Simulation summary

## OSG network (SiCOH) of composition Si$_{32}$C$_{16}$O$_{48}$H$_{32}$ whose bridging units are 25% CH$_{2}$, one NH3 molecule, diffusion bottleneck in a single cell, its center 1.67 Å from the closest atom of the guest-free glass, closest contact d(H–O) = 2.08 Å
r2SCAN+rVV10 results
remark: the glass is a bond-switching model
jump length across the barrier: 3.9 Å
largest shift in position of a glass atom from before to after the hop: 0.3 Å
saddle-point energy of that single hop relative to its higher-energy endpoint (lower-precision settings): 0.19 eV
diffusion barrier of that individual hop from its more stable site, with coarser settings: 0.42 eV

## Al$_{2}$SiO$_{5}$ in non-crystalline form, one N2 molecule, at the bottleneck of one simulation cell, within a ring of 3 Al, 3 Si and 6 O, centered 1.95 Å from the nearest atom of the unperturbed glass, shortest contact N···O 2.25 Å
r2SCAN+rVV10 results
remark: a learned potential made the glass; bonds of the glass change; the top is approximate, as no saddle converged
jump length across the barrier: 7.4 Å
largest shift in position of a glass atom from before to after the hop: 1.1 Å
saddle-point energy of that single hop relative to its higher-energy endpoint (lower-precision settings): 1.71 eV
diffusion barrier of that individual hop from its more stable site, with coarser settings: 2.18 eV